## Ga<sub>4</sub>PAs<sub>2</sub>Sb in P-4m2
PBEsol results
heat of formation: -0.3 eV/atom

## Rb<sub>2</sub>HgTe in Fm-3m
HSE06 results
calculated min. direct gap: 2.561 eV

## Cu<sub>2</sub>In in Cmcm
optB88-vdW results
remark: doubtful
ΔE relative to Fd-3m: 50.33 meV per atom

## D022 VPt3 in I4/mmm, +3% biaxial strain in the (100) plane, other dimensions held
BEEF-vdW results
DOS near E<sub>F</sub> (about ±0.2 eV): 0.948 states/eV per atom
average v<sub>F</sub>: 3.155 10⁵ m/s
electron spin polarization in an energy window around E<sub>F</sub>: 41.62 %
maximum local spin moment: 1.026 μ_B
E(ε) − E(0): 35.91 meV per atom
half-trace of the in-plane stress tensor (compression negative): 11.93 GPa
experiment: unstrained VPt3 (phase not stated): ordered moment 1 μB (for V, 1.7 K, atomically ordered)

## ZnCdAt4 in I-4, 1 + 1 superlattice
r2SCAN results
average electron effective mass: 0.22 m_e

## In<sub>2</sub>AlP<sub>2</sub>As in Cm
SevenNet-l3i5+D3(BJ) (machine-learned potential) results
volume: 25 Å³ per atom

## TlGaSSe in R3m
r2SCAN+D3(BJ) results
lowest zone-centre optic mode frequency (negative when imaginary): 19.46 cm-1

## B<sub>5</sub>N<sub>2</sub>P<sub>2</sub>As in Imm2
HSE06 results
calculated band-gap energy: 1.7 eV

## LuSb2O4Cl in P4/mmm
PET-OMat-S+D3(BJ) (machine-learned potential) results
remark: without LO-TO splitting
maximum zone-center phonon frequency (no LO-TO splitting): 557 cm-1

## L12 VPd<sub>3</sub>, +2.25% uniaxial strain along [111]
HISS results
remark: not the ground state; doubtful
lowest zone-centre optic mode frequency (negative when imaginary): 122.3 cm-1

## Li<sub>2</sub>SnGeSe<sub>4</sub> in Cm
PBEsol results
mean electronic dielectric constant ε<sub>∞</sub>: 10.02
isotropically averaged refractive index n(λ → ∞): 3.166

## BaSrCa2O2Te2 in P3m1
r2SCAN results
remark: without LO-TO splitting
maximum zone-center phonon frequency (no LO-TO splitting): 552 cm-1

## ordered In<sub>0.5</sub>Ga<sub>1.5</sub>Te<sub>5</sub> in Cm
PET-MAD-S 1.6+D3(BJ) (machine-learned potential) results
VRH shear modulus G: 11.31 GPa
E<sub>Hill</sub>: 28.16 GPa
highest Gamma-point phonon wavenumber of the calculated cell: 247.4 cm-1
ν<sub>H</sub>: 0.245

## TlIn4IBr4 in Imm2
PBEsol results
remark: doubtful
harmonic mean of the directional hole effective masses: 0.246 m_e

## RbO<sub>3</sub>Cl in P2<sub>1</sub>/m, on the lattice of KO3Cl
vdW-DF-C09 results
remark: doubtful: it relaxed to a cell whose proportions differ from the given one's by over 8%
calculated band-gap energy: 5.0 eV

## TaMo<sub>2</sub>Pt in Ama2
OFR2 results
remark: doubtful: it includes the strain energy of another functional's geometry
heat of formation: -0.2 eV/atom